Simulation summary

At the ωB97M-V//ωB97X-D3(BJ) level, the gas-phase dissociation PtMe3(NH2)⁻ → PtMe3 + NH2⁻ (remark: not checked against measurements) shows a 0 K dissociation energy of 3.42 eV.
At the ωB97M-V//ωB97X-D3(BJ) level, the gas-phase dissociation TeH(hmds)⁻ → Te(hmds)⁻ + H (hmds: bis(trimethylsilyl)amido) (remark: not checked against measurements) shows a 0 K dissociation energy of 1.50 eV.
According to ωB97M-V//ωB97X-D3(BJ), the gas-phase dissociation Zr(NCO)(NMe2)3⁻ → Zr(NCO)(NMe2)2 + NMe2⁻ (remark: not checked against measurements) has a 0 K dissociation energy of 3.43 eV.
At the ωB97M-V//ωB97X-D3(BJ) level, the gas-phase dissociation SeH(hmds)⁺ → Se(hmds) + H⁺ (hmds: bis(trimethylsilyl)amido) (remark: not checked against measurements) shows a 0 K dissociation energy of 8.89 eV.
At the ωB97M-V//ωB97X-D3(BJ) level, the gas-phase dissociation MgCp(NHtBu)⁻ → Mg(NHtBu)⁻ + Cp (remark: not checked against measurements; the ion is at best metastable) shows a 0 K dissociation energy of 2.38 eV.
At the ωB97M-V//ωB97X-D3(BJ) level, the gas-phase dissociation Sn(OEt)4⁻ → Sn(OEt)3 + OEt⁻ (remark: not checked against measurements) shows a 0 K dissociation energy of 2.77 eV.
According to ωB97M-V//ωB97X-D3(BJ), the gas-phase dissociation SbMe2(OSiMe3)⁻ → SbMe2 + OSiMe3⁻ (remark: not checked against measurements; the ion is at best metastable) has a 0 K dissociation energy of 0.78 eV.
At the ωB97M-V//ωB97X-D3(BJ) level, the gas-phase dissociation ZnCl(NMe2)⁺ → ZnCl + NMe2⁺ (rearranged) (remark: not checked against measurements) shows a 0 K dissociation energy of 0.68 eV.
At the ωB97M-V//ωB97X-D3(BJ) level, the gas-phase dissociation NbCl4(OiPr)⁻ → NbCl3(OiPr)⁻ + Cl (remark: not checked against measurements) shows a 0 K dissociation energy of 4.11 eV.
According to ωB97M-V//ωB97X-D3(BJ), the Y(NCO)₂⁻ + NCO dissociation channel of gas-phase Y(NCO)₃⁻ (remark: not checked against measurements) has a 0 K dissociation energy of 5.25 eV.
According to ωB97M-V//ωB97X-D3(BJ), the gas-phase dissociation Zr(NMe2)3(SMe)⁻ → Zr(NMe2)3⁻ + SMe (remark: not checked against measurements) has a 0 K dissociation energy of 3.80 eV.
At the ωB97M-V//ωB97X-D3(BJ) level, the gas-phase dissociation LaPhCl2⁻ (rearranged) → LaPhCl⁻ (rearranged) + Cl (remark: not checked against measurements) shows a 0 K dissociation energy of 5.52 eV.
At the ωB97M-V//ωB97X-D3(BJ) level, the gas-phase dissociation Te(NH2)(OtBu)⁻ → Te(NH2) + OtBu⁻ (remark: not checked against measurements) shows a 0 K dissociation energy of 1.22 eV.
At the ωB97M-V//ωB97X-D3(BJ) level, the gas-phase dissociation Pd(OH)(Me-amd)⁻ → Pd(OH) + Me-amd⁻ (Me-amd: N,N'-dimethylacetamidinato) (remark: not checked against measurements) shows a 0 K dissociation energy of 2.34 eV.
At the ωB97M-V//ωB97X-D3(BJ) level, the gas-phase dissociation CoCp(CO)(py)⁺ → CoCp(CO) + pyridine⁺ (py: pyridine) (remark: not checked against measurements) shows a 0 K dissociation energy of 4.26 eV.